{"compound": "fcc Pt", "system": "neutral monovacancy, relative to the pure elements, supercell of 27 atoms", "method": "AM05", "remark": "doubtful: it includes the strain energy of another functional's geometry", "ΔEf [eV]": 1.25, "observed": "Pt (Fm-3m): vacancy formation energy 1.54 eV (single crystal, bulk vacancy, from islands on (111) surface, island size change kinetics)"}
{"compound": "ordered Rb0.25Na0.75F", "space_group": "Pm-3m", "method": "AM05", "incompressibility [GPa]": 39}
{"compound": "Hf2N2O", "space_group": "C2/m", "system": "neutral Hf vacancy (next to 4 N and 3 O), 30-atom cell", "method": "PBEsol", "net μ_spin per cell [Bohr magnetons]": 2, "largest on-site spin moment [Bohr magnetons]": 0.270}
{"compound": "WMoSe4", "space_group": "C2/m", "system": "sheet, 1 layer", "method": "LDA", "remark": "doubtful: it includes the strain energy of another functional's geometry", "formation energy [eV per atom]": -0.55}